First-principles data

neutral Cr atom interacting with a neutral Sb atom in vacuum, lowest state found, impact parameter b = 0, vs. Ecm by scalar-relativistic r2SCAN (remark: not checked against measurements) → distance of closest approach (at 1000 eV) 0.612 Å, distance of closest approach (at 3000 eV) 0.4329 Å
neutral P atom interacting with a neutral W atom in vacuum, lowest state found, impact parameter b = 0, vs. Ecm by scalar-relativistic Hartree-Fock (remark: not checked against measurements; lacks spin-orbit coupling, which matters here) → distance of closest approach (at 1 eV) 1.865 Å, distance of closest approach (at 3 eV) 1.773 Å, distance of closest approach (at 10 eV) 1.571 Å, distance of closest approach (at 30 eV) 1.338 Å, distance of closest approach (at 100 eV) 1.056 Å, distance of closest approach (at 300 eV) 0.811 Å
neutral Ga atom interacting with a neutral Cd atom in vacuum, lowest state found, impact parameter b = 0, vs. Ecm by scalar-relativistic ωB97M-V (remark: not checked against measurements) → distance of closest approach (at 1 eV) 2.167 Å, distance of closest approach (at 3 eV) 1.942 Å, distance of closest approach (at 10 eV) 1.655 Å, distance of closest approach (at 30 eV) 1.391 Å, distance of closest approach (at 100 eV) 1.117 Å, distance of closest approach (at 300 eV) 0.877 Å
neutral Sb atom interacting with a neutral Hg atom in vacuum, lowest state found, impact parameter b = 0, vs. Ecm by scalar-relativistic LDA (remark: not checked against measurements) → distance of closest approach (at 1000 eV) 0.770 Å, distance of closest approach (at 3000 eV) 0.567 Å
neutral O atom interacting with a neutral Co atom in vacuum, lowest state found, impact parameter b = 0, vs. Ecm by scalar-relativistic Hartree-Fock (remark: not checked against measurements) → distance of closest approach (at 3000 eV) 0.2363 Å
neutral Se atom interacting with a neutral Sn atom in vacuum, lowest state found, impact parameter b = 0, vs. Ecm by scalar-relativistic MP2 (remark: not checked against measurements) → distance of closest approach (at 1 eV) 1.799 Å, distance of closest approach (at 3 eV) 1.741 Å, distance of closest approach (at 10 eV) 1.609 Å, distance of closest approach (at 30 eV) 1.410 Å, distance of closest approach (at 100 eV) 1.142 Å, distance of closest approach (at 300 eV) 0.907 Å
an isolated pair of neutral Cd and Hg atoms, lowest electronic state found, head-on collision, by centre-of-mass energy by scalar-relativistic ωB97M-V (remark: not checked against measurements) → distance of closest approach (at 1 eV) 2.423 Å, distance of closest approach (at 3 eV) 2.150 Å, distance of closest approach (at 10 eV) 1.850 Å, distance of closest approach (at 30 eV) 1.580 Å, distance of closest approach (at 100 eV) 1.284 Å, distance of closest approach (at 300 eV) 1.018 Å
neutral V atom interacting with a neutral W atom in vacuum, lowest state found, impact parameter b = 0, vs. Ecm by scalar-relativistic LDA (remark: not checked against measurements) → distance of closest approach (at 300 eV) 0.832 Å, distance of closest approach (at 1000 eV) 0.624 Å, distance of closest approach (at 3000 eV) 0.4492 Å
neutral Ru atom interacting with a neutral Sb atom in vacuum, lowest state found, impact parameter b = 0, vs. Ecm by scalar-relativistic r2SCAN (remark: not checked against measurements) → distance of closest approach (at 1 eV) 1.935 Å, distance of closest approach (at 3 eV) 1.857 Å, distance of closest approach (at 10 eV) 1.697 Å, distance of closest approach (at 30 eV) 1.488 Å, distance of closest approach (at 100 eV) 1.219 Å, distance of closest approach (at 300 eV) 0.960 Å
neutral B atom interacting with a neutral Xe atom in vacuum, lowest state found, impact parameter b = 0, vs. Ecm by scalar-relativistic MP2 (remark: not checked against measurements) → distance of closest approach (at 1 eV) 2.178 Å, distance of closest approach (at 3 eV) 1.830 Å, distance of closest approach (at 10 eV) 1.493 Å, distance of closest approach (at 30 eV) 1.211 Å, distance of closest approach (at 100 eV) 0.896 Å, distance of closest approach (at 1000 eV) 0.4144 Å
neutral As atom interacting with a neutral Ta atom in vacuum, lowest state found, impact parameter b = 0, vs. Ecm by scalar-relativistic PBE0 (remark: not checked against measurements) → distance of closest approach (at 300 eV) 0.896 Å, distance of closest approach (at 1000 eV) 0.667 Å, distance of closest approach (at 3000 eV) 0.4919 Å
an isolated pair of neutral Sb and Au atoms, lowest electronic state found, head-on collision, by centre-of-mass energy by scalar-relativistic r2SCAN (remark: not checked against measurements) → distance of closest approach (at 1 eV) 1.979 Å, distance of closest approach (at 3 eV) 1.899 Å, distance of closest approach (at 10 eV) 1.739 Å, distance of closest approach (at 30 eV) 1.533 Å, distance of closest approach (at 100 eV) 1.274 Å, distance of closest approach (at 300 eV) 1.022 Å